Simulation summary

| crystal | case | theory | shortest adsorbate-surface Al-Al bond length [Å] | closest Al(ads)–Cu(surf) contact [Å] | closest O(ads)–Al(surf) contact [Å] | closest N(ads)–Al(surf) contact [Å] | longest C-C bond length in the adsorbate [Å] | intra-adsorbate Al–O bond length [Å] |
|---|---|---|---|---|---|---|---|---|
| Al(N(CH3)2)(dmap) adsorbed on Al-terminated θ-CuAl2(001) | dmap: 1-dimethylamino-2-propoxide | rev-vdW-DF2 | 2.61 | 2.71 | 1.92 | 2.09 | 1.53 | 1.89 |